{"formula": "bare TiN(100) surface", "case": "MoO2Cl2 adsorbed on a full inhibitor layer of diethyl sulfide (bound by Et2S → C2H5S* + C2H5*; 2.2 per nm²), 1.78 nm² of surface per supercell", "xc": "r2SCAN+rVV10", "remark": "not checked against measurements", "non-dissociative adsorption energy (negative if bound) [eV]": -3.03}